Calculated properties

Crystal, Method, Remark, Ideal work of separation [J m⁻²], Work of adhesion (capped at twice the metal surface energy) [J m⁻²], θc [degrees]
MgTiO3(10−14)–Mo(110) interface, r²SCAN+rVV10, this method failed a lab check: a work of adhesion's change between two substrates, 1.62, 1.62, 121